Calculated properties

Compound	Symmetry	System	Method	Remark	Interstitial S–vacancy binding energy without zero-point correction (positive = attractive) [eV]	S–vacancy binding energy (relative to interstitial S, positive for attraction, with r2SCAN ZPE correction) [eV]
hexagonal pentatitanium trisilicide	#193	bound S–vacancy pair, with the vacancy on the Ti site,, energetically most favorable Ti site, S adjacent to 5 Ti	r2SCAN+rVV10 on rescaled r2SCAN geometries	not checked against measurements; includes the vacancy's move to another kind of site; a site further from the vacancy may bind it more	-0.56	-0.55